formula, space group, theory, ΔE_f [eV per atom]
lanthanum aluminum germanide La3Al4Ge2, P-62m, SevenNet-l3i5 (machine-learned potential), -0.63